Compound & Space group & Case & Theory & Theoretical band gap E$_{g}$ [eV] \\
\hline
Cu$_{3}$AgZn$_{2}$Zr$_{2}$Se$_{8}$ & C2 & - & MN15 & 3.33 \\
Ta$_{3}$W$_{4}$ & I4/mmm & - & HSE12 & 0.00 \\
Al$_{5}$P$_{3}$As$_{2}$ & C2 & - & HSE06 hybrid DFT & 2.19 \\
TiAsSe$_{4}$ & P2/m & - & HSE06+D3(BJ) & 0.00 \\
Sr2LaF8 & Immm & (001) surface, 12.1 Å film & HSE06 hybrid DFT & 0.00 \\
Zr$_{6}$N & P$\bar{3}$1m & - & BEEF-vdW & 0.00 \\
AgZnVO$_{4}$ & I$\bar{4}$ & (100) surface, 12.6 Å thin film & PBEsol+U & 2.23 \\
SrAgZnSi$_{2}$ & I$\bar{4}$m2 & (100) surface, 4.3 Å thin film & HSE06 hybrid DFT & 0.00 \\
InSb$_{3}$STe$_{5}$ & Cm & 2D sheet, 3-layer-thick film & HISS & 0.64 \\
Cs2Rb2RhO4 & Cm & - & DFT (PBEsol) & 0.36 \\
BaMg$_{2}$Sn$_{2}$ & P4/nmm & (100) surface, 4.9 Å thin film & HSE06 hybrid DFT & 0.00 \\
HfTiMoNi & P4mm & (110) surface, 11.2 Å film & HISS+SOC & 0.00 \\